DFT results

| compound | symmetry | system | theory | result |
|---|---|---|---|---|
| Ca2NCl | R-3m | - | RPA@r²SCAN | formation energy -1.74 eV atom⁻¹ |
| V3Zn6Al2Ga | C2/m, #12 | -2.25% biaxial strain in the (001) plane | r²SCAN+SOC | mean atomic volume 13.3 Å³/atom |